Computed values

crystal  space group  functional  ΔE<sub>mix</sub> vs. F-43m VCoGe and F-43m VCoSi [meV per atom]
Co<sub>2</sub>V<sub>2</sub>SiGe  P-4m2  LDA  0.270